DFT (r2SCAN) gives an O atom (bonded to 2 In and 2 Zn; 2.79 Å from the defect) at an O vacancy (charge 0; the missing O was bonded to 3 In; nearest metals In at 1.6 Å, In at 2.0 Å, In at 2.1 Å, Zn at 3.6 Å and Zn at 3.6 Å) in amorphous In-Zn mixed oxide with a molar In-to-Zn ratio of 2:1 (remark: not checked against measurements; a learned potential made the glass; with the core hole its sign may differ) an initial-state chemical shift of the O 1s binding energy from its mean in the defect-free film of 0.12 eV and a change in the atom's initial-state O 1s binding energy on introducing the defect of 0.27 eV.
HSE06-D3//r²SCAN+rVV10 gives MgCp2 adsorbed on hydroxylated hexagonal La2O3(0001), with 10.0 OH per nm² (coverage 0.83 per nm², intact) (remark: not checked against measurements; partly dissociated, with a bond stretched by over 18%; one of several forms of this termination; the surface is metastable, as it has a lower form; a bond of the surface opens) a binding energy to the surface (negative if bound) of -2.02 eV.
HSE06-D3(BJ) on r²SCAN+rVV10 geometries gives one S atom on free-standing graphene with a trivacancy (remark: r2SCAN+rVV10 missed the one such barrier measured; bonds of the sheet break open; only between two bound sites, not for getting free; the top is a crossing of two spin states, not a saddle; leaving the opening costs more; partly strain, at r2SCAN+rVV10's lattice constant) a barrier to cross the sheet from the site where it first adsorbs of 0.42 eV.
DFT (PBEsol) predicts that H diffusion along the coincidence interface of Ir(111) with Ta-terminated WC-type TaN(0001) (matched at 16:13 surface cells, rotated by 13.9°, TaN strained by 2.7% and 2.7%) (remark: the same calculation in r2SCAN missed its lab check; an idealized interface) has an energy change on segregation from the lowest-energy site in bulk Ir (negative if energetically favourable) of -1.12 eV.
PBEsol ΔSCF on r²SCAN+rVV10 geometries predicts that a C atom (in C6H5CoO; bonded to H, 2 C and Co, and to Cu of the surface; one of 2 alike) of the adsorbed product of the step CoCp(CO)2 → Co(C5H5)(CO)* + CO* on bare Cu(110) (coverage 0.93 per nm²) (remark: not checked against measurements; the product may have lower forms) has a core-level C 1s binding-energy shift (relative to C bonded to H, 2 C and Co in gaseous CoCp(CO)2, after adding the adsorbate-free surface's work function) of -1.74 eV.
PBEsol on HSE06 geometries gives a S-for-O substitution neighboring the O self-interstitial (S_O–Oᵢ) in α-quartz silicon(IV) oxide (charge -1, spin 1/2, about C1 symmetry, nucleus: Si with 4 O at 1.59 to 1.64 Å, 2.89 Å from the atom with the most spin) (remark: this charge is never the stable one; the isotropic part lacks core polarization) an A_iso(²⁹Si) of 9.96 MHz and an anisotropic part b of the silicon-29 hyperfine interaction (where A∥ = a + 2b) of -0.42 MHz.
r²SCAN on HSE06 geometries predicts that an O-for-N substitution neighboring a H interstitial defect (O_N–Hᵢ) in boron nitride [F4̄3m] (charge +1, spin 1/2, about C3v symmetry, nucleus: B with 1 H at 1.22 Å and 3 N at 1.51 Å, 1.22 Å from the atom with the most spin) (remark: this charge is never the stable one; in a test radical the isotropic part was over 25% off the all-electron value) has an a_iso(¹¹B) of 93.5 MHz and a ¹¹B anisotropic hyperfine constant b (A∥ = a + 2b) of 42.5 MHz.
r²SCAN+rVV10 predicts that a substrate-free Hf₀.₅Zr₀.₅O₂ film 6 cation layers thick, cut parallel to the (1̄11) plane of the monoclinic P21/c crystal (Hf and Zr in alternate planes, bare, doped with 1 Ti for Hf per 44 Å² cell, dopants in the outermost cation layer) (remark: not checked against measurements) has an average change in bond vectors upon doping, cation layer 1 counted from the surface near the dopants of 0.15 Å, an average change in bond vectors upon doping, cation layer 2 counted from the surface near the dopants of 0.03 Å, an average change in bond vectors upon doping, cation layer 3 counted from the surface near the dopants of 0.01 Å, an average change in bond vectors upon doping, cation layer 4 counted from the surface near the dopants of 0.00 Å, an average change in bond vectors upon doping, cation layer 5 counted from the surface near the dopants of 0.00 Å and an average change in bond vectors upon doping, cation layer 6 counted from the surface near the dopants of 0.00 Å.
r²SCAN+rVV10 gives the reaction O-H* + Al(iBu)3 → O-Al(iBu)2* + isobutane (first ligand exchange) on hydroxylated α-Al₂O₃(0001) with 15.3 bridging OH per nm² (slab area 1.37 nm² per cell) a zero-point energy correction to the activation barrier from the adsorbed state of -0.11 eV, a ZPE correction to the TS energy (relative to separated reactants) of -0.10 eV, a change in zero-point energy upon adsorption, before any reaction of 0.02 eV and a ZPE correction to the reaction energy from separated reactants to separated products of 0.03 eV.
PBEsol at r²SCAN's lattice predicts that a N-for-P substitution neighboring the P vacancy (N_P–V_P) in indium monophosphide (charge -1, C1 symmetry, local vibrational mode: the 3rd highest of 3) has a harmonic mode frequency ω (64-site supercell, Brillouin zone sampled at one point) of 364 1/cm.
ωB97X-D3(BJ) predicts that gaseous RhH(GeH3)(acac) (acac: acetylacetonate) (remark: a species has a lower, rearranged form) has a dipole moment of 3.06 D.
HISS predicts that an As dangling bond (backed by one As, one Ga and one In) with added SH near the interface of Al2O3 on As-terminated In0.5Ga0.5As(001) (1.3 Å into the In0.5Ga0.5As from interface 2, the lower As-terminated (001) face of In0.5Ga0.5As against Al2O3) (remark: one site in one model; the site was built around H, so may be tight; a lower structure may be missing; the passivant doesn't stay bonded at the defect; the defect moves or rebonds away from this site; its depth differs with its charge; not checked against measurements) has a SH binding energy (positive = bound) vs. the free radical, charge state -1 before and after of 1.27 eV and an Eb (positive = bound) vs. free SH radical, EF = E_CBM of In₀.₅Ga₀.₅As of 1.41 eV.